{"formula": "NaBS2O8", "sg": "No. 13", "case": "v_Na", "xc": "r2SCAN with HSE06 band edges", "remark": "further charges may be stable", "E(0/-1) - E_VBM [eV]": 2.22, "E_CBM - E(0/-1) [eV]": 6.03}